crystal	space group	functional	remark	energy of mixing from WS3 and MoS3 in the P4/ncc structure [meV/atom]
Mo3WS12	#75	rVV10	doubtful: the cell and its end members may not have kept one structure	0.047
MoWS6	#103	HSE06+D3	doubtful: the cell and its end members may not have kept one structure	-2.659